Calculated properties

Compound; System; Method; Remark; Result
isolated As⁰–Y⁰ atom pair; lowest electronic state found, relative to the separate atoms; scalar-relativistic MP2; not checked against measurements; "interaction energy (1.6 Å apart) 12.66 eV; interaction energy (1.8 Å apart) 4.015 eV; interaction energy (2 Å apart) -0.580 eV; interaction energy (2.2 Å apart) -2.476 eV"
isolated N⁰–I⁰ atom pair; lowest electronic state found, relative to the separate atoms; scalar-relativistic PBE0; not checked against measurements; "interaction energy (0.5 Å apart) 779.0 eV; interaction energy (0.6 Å apart) 443.5 eV; interaction energy (0.7 Å apart) 266.3 eV; interaction energy (0.8 Å apart) 168.6 eV; interaction energy (0.9 Å apart) 109.7 eV; interaction energy (1 Å apart) 69.13 eV"
an isolated pair of neutral Re and Bi atoms; lowest electronic state found, relative to the separate atoms; scalar-relativistic MP2; "not checked against measurements; less sure, as one determinant describes the pair poorly"; interaction energy (0.45 Å apart) 8145.6 eV
isolated Ge⁰–Cs⁰ atom pair; lowest electronic state found, relative to the separate atoms; scalar-relativistic LDA; not checked against measurements; "interaction energy (1.3 Å apart) 61.89 eV; interaction energy (1.4 Å apart) 42.45 eV; interaction energy (1.5 Å apart) 29.00 eV; interaction energy (1.6 Å apart) 19.68 eV; interaction energy (1.8 Å apart) 8.748 eV; interaction energy (2 Å apart) 3.482 eV"
isolated Sr⁰–Hg⁰ atom pair; lowest electronic state found, relative to the separate atoms; scalar-relativistic ωB97M-V; not checked against measurements; "interaction energy (2.4 Å apart) 2.461 eV; interaction energy (2.6 Å apart) 1.338 eV; interaction energy (2.8 Å apart) 0.694 eV; interaction energy (3 Å apart) 0.329 eV; interaction energy (3.25 Å apart) 0.093 eV; interaction energy (3.5 Å apart) -0.015 eV"
isolated Mg⁰–Te⁰ atom pair; lowest electronic state found, relative to the separate atoms; scalar-relativistic CCSD(T); not checked against measurements; "interaction energy (1.2 Å apart) 46.63 eV; interaction energy (1.3 Å apart) 31.97 eV; interaction energy (1.4 Å apart) 22.06 eV; interaction energy (1.5 Å apart) 15.09 eV; interaction energy (1.6 Å apart) 10.04 eV; interaction energy (1.8 Å apart) 3.689 eV"
an isolated pair of neutral As and Cs atoms; lowest electronic state found, relative to the separate atoms; scalar-relativistic ωB97M-V; not checked against measurements; "interaction energy (0.3 Å apart) 10593.0 eV; interaction energy (0.35 Å apart) 7200.2 eV; interaction energy (0.4 Å apart) 5007.0 eV; interaction energy (0.45 Å apart) 3525.8 eV; interaction energy (0.5 Å apart) 2569.3 eV; interaction energy (0.6 Å apart) 1468.2 eV"
isolated Zn⁰–Ta⁰ atom pair; lowest electronic state found, relative to the separate atoms; scalar-relativistic CCSD(T); "not checked against measurements; lacks spin-orbit coupling, which matters here"; "interaction energy (1 Å apart) 157.4 eV; interaction energy (1.1 Å apart) 98.92 eV; interaction energy (1.2 Å apart) 63.15 eV; interaction energy (1.3 Å apart) 41.04 eV; interaction energy (1.4 Å apart) 27.20 eV; interaction energy (1.5 Å apart) 18.34 eV"
isolated Cr⁰–La⁰ atom pair; lowest electronic state found, relative to the separate atoms; scalar-relativistic r²SCAN; "not checked against measurements; r2SCAN's free La atom has a configuration that isn't the lowest in CCSD(T)"; "interaction energy (1.6 Å apart) 6.371 eV; interaction energy (1.8 Å apart) 0.806 eV; interaction energy (2 Å apart) -0.927 eV; interaction energy (2.2 Å apart) -1.303 eV"
isolated Ge⁰–Ir⁰ atom pair; lowest electronic state found, relative to the separate atoms; scalar-relativistic PBE0; "not checked against measurements; lacks spin-orbit coupling, which matters here"; "interaction energy (1 Å apart) 186.9 eV; interaction energy (1.1 Å apart) 116.6 eV; interaction energy (1.2 Å apart) 71.76 eV; interaction energy (1.3 Å apart) 43.45 eV; interaction energy (1.4 Å apart) 25.40 eV; interaction energy (1.5 Å apart) 13.86 eV"
an isolated pair of neutral Be and Pt atoms; lowest electronic state found, relative to the separate atoms; scalar-relativistic LDA; not checked against measurements; "interaction energy (0.15 Å apart) 9049.6 eV; interaction energy (0.2 Å apart) 4994.0 eV; interaction energy (0.25 Å apart) 3056.9 eV; interaction energy (0.3 Å apart) 2006.2 eV; interaction energy (0.35 Å apart) 1366.8 eV; interaction energy (0.4 Å apart) 953.5 eV"
an isolated pair of neutral F and Ca atoms; lowest electronic state found, relative to the separate atoms; scalar-relativistic CCSD(T); not checked against measurements; "interaction energy (0.4 Å apart) 844.2 eV; interaction energy (0.45 Å apart) 633.8 eV; interaction energy (0.5 Å apart) 473.0 eV; interaction energy (0.6 Å apart) 259.2 eV; interaction energy (0.7 Å apart) 144.5 eV; interaction energy (0.8 Å apart) 83.81 eV"